According to HSE06 on r²SCAN+rVV10 geometries, a free-standing (110) slab of tetragonal (P42/nmc) HfO2 with 4 cation layers (indexed on a 3.6 × 3.6 × 5.2 Å cell, with 2 × (O replaced by 2 F) on each face per 26 Å² cell) (remark: not checked against measurements; the film left that phase as it relaxed, and what it became depends on the search; the k-mesh can miss a band edge) has a two-surface average ionization energy (IE) of 8.50 eV, an E_vac − E_CBM averaged over both faces of 2.59 eV and a theoretical band gap E_g (counting any surface states) of 5.91 eV. According to HSE06 on r²SCAN+rVV10 geometries, a free-standing (010) film of 6 cation layers cut from monoclinic (P21/c) ZrO2 (with 1 × (3 O replaced by 2 N) on each face per 27 Å² cell) (remark: this method missed its lab check; the k-mesh can miss a band edge) has an IP (bulk VBM, average of both sides) of 8.84 eV.